Computed values

According to r²SCAN+rVV10, Li6PdSc2O7 (P-1) has a theoretical density of 3.49 g cm⁻³, a decomposition energy (negative if stable) of 27 meV atom⁻¹ and a cohesive energy of 5.12 eV per atom.
According to r2SCAN, Pd$_3$EuSe$_4$ (Pm$\bar{3}$n) has a theoretical density of 7.51 g cm⁻³, a decomposition energy (negative if stable) of -1 meV atom⁻¹, a cohesive energy of 3.95 eV per atom and a density of states at the Fermi level of 0.65 per eV per atom.
At the r2SCAN level, NiW$_3$B$_3$ (Cmcm) shows a theoretical density of 14.85 g cm⁻³, a decomposition energy (negative if stable) of -8 meV atom⁻¹, a cohesive energy of 7.17 eV per atom and a density of states at the Fermi level of 0.28 per eV per atom.
According to r2SCAN, Ir$_2$VTaGe$_2$ (P$\bar{4}$m2) has a theoretical density of 12.35 g cm⁻³, a decomposition energy (negative if stable) of 13 meV atom⁻¹ and a cohesive energy of 6.39 eV per atom.
At the r2SCAN level, Na4LiAgAl2F12 (R3) shows a theoretical density of 3.56 g cm⁻³, a decomposition energy (negative if stable) of 18 meV atom⁻¹ and a cohesive energy of 4.54 eV per atom.
At the r2SCAN level, AlCaSi$_4$ (R$\bar{3}$m) shows a theoretical density of 2.34 g cm⁻³, a cohesive energy of 4.26 eV per atom and a density of states at the Fermi level of 0.039 per eV per atom.
According to r²SCAN+U, monoclinic WO$_2$ has a theoretical density of 10.46 g cm⁻³. In experiments on it, the density is 10.8 g/cm³ (monoclinic, 298 K).
At the r²SCAN+rVV10 level, Nb$_2$TiSbTe$_6$ (Fmm2) shows a theoretical density of 7.78 g cm⁻³, a decomposition energy (negative if stable) of 25 meV atom⁻¹ and a cohesive energy of 4.19 eV per atom.